* Si₂₈B₆P₄O₇₅ model of BPSG with three B and two P for every 14 Si, reaction P=O + H2 → P(H)-OH of one molecule with one P=O bond, at one 1.45 Å bond picked as typical, with the attacked P bonded to O at 1.45, O at 1.57, O at 1.57 and O at 1.58 Å, and the double bond's O to 1 P, at the transition state: r2SCAN+rVV10 (remark: the glass is a bond-switching model) Bader charge on the attacked P atom 3.67 e, Bader charge on the O atom of the double bond -1.40 e, q_Bader(attacking H of the molecule) -0.45 e, transferred-H Bader charge 0.48 e